Crystal & Symmetry & Case & Functional & Remark & Defect formation energy [eV] \\
\hline
ordered Cd$_{0.375}$Hg$_{0.125}$Zn$_{0.5}$S & Pm & neutral vacant cadmium site ($\mathrm{Va_{Cd}}$) (site 1 of 3), relative to the pure elements, supercell of 32 atoms & PBEsol & - & 3.56 \\
CaIrAl$_4$Si$_2$ & P4/mmm & neutral iridium-on-aluminum antisite ($\mathrm{Ir_{Al}}$), relative to the pure elements, supercell of 32 atoms & r2SCAN+SOC & doubtful: it includes the strain energy of another functional's geometry & 0.15 \\
Mo$_4$C$_3$ & R3m & neutral vacant molybdenum site ($\mathrm{Va_{Mo}}$) (site 2 of 4), 28-site supercell, μ_Mo at the Mo-rich limit & r2SCAN+SOC & doubtful: it includes the strain energy of another functional's geometry & 2.02 \\
alpha-ferrous sulfate & Cmcm & neutral vacant iron site ($\mathrm{Va_{Fe}}$), relative to the pure elements, supercell of 36 atoms & r2SCAN & doubtful & 1.23 \\
TlHfS$_2$F & P2$_1$/m & neutral vacant sulfur site ($\mathrm{Va_{S}}$) (2-fold site), relative to the pure elements, supercell of 30 atoms & vdW-DF3-opt2 & doubtful: it includes the strain energy of another functional's geometry & 3.99 \\
CaCr$_2$HfO$_6$ & R3 & neutral vacant calcium site ($\mathrm{Va_{Ca}}$), relative to the pure elements, supercell of 40 atoms & r2SCAN & doubtful & 7.82 \\
TiPt$_2$S$_3$Se$_3$ & Cm & neutral vacant sulfur site ($\mathrm{Va_{S}}$) (site 1 of 3), relative to the pure elements, supercell of 27 atoms & rSCAN & doubtful: it includes the strain energy of another functional's geometry & 1.51 \\
AgCu$_4$Zn$_8$ & C2/m & neutral silver-on-copper antisite ($\mathrm{Ag_{Cu}}$), relative to the pure elements, supercell of 26 atoms & r2SCAN & - & 0.66 \\
MgCdHgS$_3$ & Cm & neutral vacant mercury site ($\mathrm{Va_{Hg}}$) (site 2 of 2), relative to the pure elements, supercell of 24 atoms & r2SCAN+D4 & - & 3.38 \\
Zn$_7$S$_2$Se$_5$ & Cm & neutral vacant selenium site ($\mathrm{Va_{Se}}$) (site 5 of 5), relative to the pure elements, supercell of 42 atoms & r2SCAN & - & 3.86 \\
CaAg$_2$Cu$_9$ & C2/m & neutral interstitial oxygen atom ($\mathrm{O_{i}}$), relative to the pure elements, supercell of 36 atoms & r2SCAN & - & -1.12 \\
LiH$_2$SeI & Pmma & neutral vacant lithium site ($\mathrm{Va_{Li}}$), relative to the pure elements, supercell of 40 atoms & r2SCAN & - & 3.47 \\
beta-silver cadmium iodide & I$\bar{4}$2m & neutral vacant iodine site ($\mathrm{Va_{I}}$), relative to the pure elements, supercell of 35 atoms & vdW-DF2 & doubtful: it includes the strain energy of another functional's geometry & 3.00 \\
Ca$_2$PtAu & Fm$\bar{3}$m & neutral interstitial nitrogen atom ($\mathrm{N_{i}}$), relative to the pure elements, supercell of 32 atoms & LDA & doubtful: it includes the strain energy of another functional's geometry & -0.97 \\
Mn$_2$TiCrTe$_6$ & R3 & neutral tellurium-on-manganese antisite ($\mathrm{Te_{Mn}}$) (next to 6 Te and 1 Ti), relative to the pure elements, supercell of 30 atoms & r2SCAN & - & 2.09 \\
cadmium oxide (CdO) & P6$_3$mc & neutral vacant oxygen site ($\mathrm{Va_{O}}$) (site 2 of 2), 32-site supercell, μ_O at the O-rich limit & r2SCAN+D3(BJ) & - & 2.71 \\
TiHf$_2$NbC$_4$ & P2/m & neutral vacant carbon site ($\mathrm{Va_{C}}$) (next to 3 Hf, 2 Nb and 1 Ti), relative to the pure elements, supercell of 32 atoms & HSE06 & doubtful: it includes the strain energy of another functional's geometry & 1.04 \\
Sr$_2$Ta$_5$O$_9$ & P4/mmm & neutral vacant oxygen site ($\mathrm{Va_{O}}$) (site 1 of 4), relative to the pure elements, supercell of 32 atoms & r2SCAN & - & 6.21 \\
RbVN$_2$ & Fd$\bar{3}$m & neutral vacant nitrogen site ($\mathrm{Va_{N}}$), relative to the pure elements, supercell of 32 atoms & r2SCAN & - & 2.81 \\
Nb$_5$Mo$_3$ & P4/mmm & neutral vacant niobium site ($\mathrm{Va_{Nb}}$) (site 2 of 3), 32-site supercell, μ_Nb at the Nb-rich limit & HSE06 & doubtful: it includes the strain energy of another functional's geometry & 4.41 \\
RbYIn2Cl6 & R3 & neutral H interstitial, 30-atom cell, from the pure elements & AM05 & doubtful: it includes the strain energy of another functional's geometry & 1.61 \\
Hf$_5$Nb$_3$CN$_7$ & Pm & neutral carbon self-interstitial ($\mathrm{C_{i}}$), relative to the pure elements, supercell of 32 atoms & vdW-DF-cx & doubtful: it includes the strain energy of another functional's geometry & 4.78 \\
ordered Hf$_{0.5}$Zr$_{0.5}$TaSe$_4$ & - & neutral vacant selenium site ($\mathrm{Va_{Se}}$) (next to 2 Hf and 1 Ta) in a sheet, relative to the pure elements, supercell of 36 atoms & PBEsol & - & 2.53 \\
Sc2ZrNiCu2Al3 & Amm2 & neutral Zr-on-Cu antisite, 36-atom cell, from the pure elements & HSE06 & doubtful: it includes the strain energy of another functional's geometry & 2.90 \\